First-principles data

At the DFT-HSE06 level, the Mg_C–S_C complex in diamond (C) (charge -1, spin 1/2, about Cs symmetry, nucleus: C with 4 C at 1.53 to 1.55 Å, 2.52 Å from the atom with the most spin, mean of 2 alike) (remark: this charge is never the stable one; probably depends on the cell's size) shows a smallest-magnitude principal value of the ¹³C hyperfine tensor of 24.3 MHz, a ¹³C hyperfine principal value A_2 (intermediate in magnitude) of 25.1 MHz, a largest-magnitude principal value of the ¹³C hyperfine tensor of 26.4 MHz and a core-polarization contribution to the ¹³C isotropic hyperfine coupling constant of 0.43 MHz. According to DFT-HSE06, the O_C–Ti_Si complex in 4H-SiC (4H polytype, charge +1, spin 1/2, on the hexagonal site of C and the quasi-cubic site of Si, about Cs symmetry, nucleus: C with 3 Si at 1.83 to 1.85 Å and 1 Ti at 2.00 Å, 2.0 Å from the atom with the most spin, mean of 2 alike) has a smallest-magnitude principal value of the ¹³C hyperfine tensor of -9.45 MHz, a ¹³C hyperfine principal value A_2 (intermediate in magnitude) of -10.8 MHz, a largest-magnitude principal value of the ¹³C hyperfine tensor of -11.8 MHz and a core-polarization contribution to the ¹³C isotropic hyperfine coupling constant of 2.45 MHz. According to DFT-HSE06, C on O's site next to Ga on Zr's site in monoclinic ZrO2 [P21/c] (charge 0, spin 1/2, on the O site with 3 Zr at a mean 2.09 Å, about C1 symmetry, nucleus: C with 1 O at 1.43 Å, 1 Ga at 1.92 Å and 2 Zr at 2.21 to 2.76 Å, part of the defect and with the most spin) (remark: this charge is never the stable one) has a smallest-magnitude principal value of the ¹³C hyperfine tensor of 29.4 MHz, a ¹³C hyperfine principal value A_2 (intermediate in magnitude) of 36.5 MHz, a largest-magnitude principal value of the ¹³C hyperfine tensor of 233 MHz and a core-polarization contribution to the ¹³C isotropic hyperfine coupling constant of -77.3 MHz.